Formula  System  Theory  Remark  Result
low-density non-crystalline InGaZnO4 (mass density 4.75 g/cm³)  O atom (bonded to 1 In and 2 Ga; 3.64 Å from the defect) at interstitial H (charge -1; as H on metal; nearest metals In at 1.9 Å, Zn at 1.9 Å, In at 2.3 Å, Ga at 3.1 Å and In at 3.3 Å)  LAK on r2SCAN geometries  such values missed their lab check; a learned potential made the glass; usually not the lowest form at this charge; includes a lasting rearrangement of the glass  ¹⁷O quadrupole coupling constant (C_Q) 3.90 MHz
baddeleyite-type HfO2  complex formed by zirconium incorporated on the hafnium sublattice and an oxygen self-interstitial, charge 0, at a 3-fold site of O, C1 symmetry, atom: the defect's O, with 1 O, 1 Zr and 2 Hf as neighbours  r²SCAN  -  on-site IFC along the stiffest principal axis (rest of the lattice fixed) 27.1 eV/Å²; intermediate principal value of the onsite force-constant tensor Φii (all other atoms clamped) 10.1 eV/Å²; on-site IFC (softest axis, other atoms fixed) 4.80 eV/Å²
α-cristobalite SiO2 (101) with silanol number αOH = 4.9 nm⁻² (single silanols)  C atom (in C6H19HfInN3O2; bonded to 3 H and N; 4.9 Å above the adsorbate-free surface's top heavy atom; one of 5 alike) of the adsorbed product of the step In-O-H* + Hf(NMe2)4 → In-O-Hf(NMe2)3* + HNMe2 (earlier: InMe3 binds at O-H and loses Me as CH4, then H2O replaces the grafted group's Me with OH, releasing CH4 (twice)), at a coverage of 0.61/nm²  r2SCAN on r2SCAN+rVV10 geometries  the product may have lower forms  Bader effective charge of carbon in the ground state 0.45 e; Bader charge on C in the core-hole state, including the charge of the hole -0.73 e; ΔN_Bader of the adsorbate (core-hole state minus ground state, overestimates charge transfer) 0.08; highest minus lowest initial-state C 1s core-level shift (CLS) among like atoms 0.18 eV
Si⁺ + Cl + 2e⁻ channel of gas-phase SiCl electron ionization  -  PBE0-D3(BJ)//ωB97X-D3(BJ)  not checked against measurements  minimum energy thermochemically required for the reaction at 0 K 12.61 eV